DFT results

At the r2SCAN+rVV10 level, C₁₈H₁₆B₂F₈N₄ (P1̄, No. 2) shows a nearest neighbours (C–H) of 1.08 Å, a nearest neighbours (C–N) of 1.32 Å and a nearest neighbours (B–F) of 1.39 Å.
According to r2SCAN, intermetallic Mg₈InSn₄ (Pm3̄m, No. 221) has a nearest neighbours (Mg–Sn) of 2.93 Å and a nearest neighbours (Mg–In) of 3.04 Å.
At the r2SCAN level, Sr2Ag3Ga5 (P-4m2) shows a nearest neighbours (Ag–Ga) of 2.57 Å, a nearest neighbours (Ga–Ga) of 2.63 Å, a nearest neighbours (Ag–Ag) of 2.72 Å and a nearest neighbours (Sr–Ga) of 3.38 Å.
At the r2SCAN+rVV10 level, KGa2Cl7 (Pna21) shows a nearest neighbours (Ga–Cl) of 2.15 Å and a nearest neighbours (K–Cl) of 3.17 Å.
According to r2SCAN, intermetallic SrAu₂Ga₃ (C2/m, No. 12) has a nearest neighbours (Au–Ga) of 2.56 Å, a nearest neighbours (Ga–Ga) of 2.56 Å and a nearest neighbours (Sr–Ga) of 3.21 Å.
According to r2SCAN+rVV10, KCu2HfBr8 (P-1) has a nearest neighbours (Cu–Br) of 2.35 Å, a nearest neighbours (Hf–Br) of 2.56 Å and a nearest neighbours (K–Br) of 3.20 Å.
At the r2SCAN+rVV10 level, Br1 I6 Nb3 S1 (P3m1, No. 156) shows a nearest neighbours (Nb–S) of 2.40 Å, a nearest neighbours (Nb–I) of 2.74 Å and a nearest neighbours (Nb–Br) of 2.93 Å.
At the r2SCAN+U level, CrP2O6 (C2/c) shows a nearest neighbours (P–O) of 1.48 Å and a nearest neighbours (Cr–O) of 2.03 Å.
At the r2SCAN level, K2 O12 Te3 Zr1 (R3̄m, No. 166) shows a nearest neighbours (Te–O) of 1.87 Å, a nearest neighbours (Zr–O) of 2.07 Å and a nearest neighbours (K–O) of 3.14 Å.
According to r2SCAN+rVV10, thallium silver iodide (Tl₅AgI₆) (C2/m, No. 12) has a nearest neighbours (Ag–I) of 3.03 Å and a nearest neighbours (Tl–I) of 3.41 Å.
According to r2SCAN+U, sodium thallium plutonium iodide (NaTl₂PuI₆) (R3, No. 146) has a nearest neighbours (Pu–I) of 3.11 Å, a nearest neighbours (Na–I) of 3.18 Å and a nearest neighbours (Tl–I) of 3.53 Å.
At the r2SCAN level, intermetallic Y₇Ru₂Bi₂ (Imm2, No. 44) shows a nearest neighbours (Y–Ru) of 2.83 Å and a nearest neighbours (Y–Bi) of 3.13 Å.
According to r2SCAN, intermetallic Y₂ScAl₃ (P4/mmm, No. 123) has a nearest neighbours (Sc–Al) of 2.93 Å and a nearest neighbours (Y–Al) of 3.11 Å.
According to r2SCAN, intermetallic VW₂Mo (F4̄3m, No. 216) has a nearest neighbours (V–Mo) of 2.70 Å, a nearest neighbours (V–W) of 2.70 Å and a nearest neighbours (W–W) of 2.70 Å.
According to r2SCAN, intermetallic Co₂Pt (I4/mmm, No. 139) has a nearest neighbours (Co–Co) of 2.44 Å and a nearest neighbours (Co–Pt) of 2.65 Å.
At the r2SCAN level, scandium uranium oxide (Sc₆UO₁₂) (R3̄, No. 148) shows a nearest neighbours (Sc–O) of 2.07 Å and a nearest neighbours (U–O) of 2.07 Å.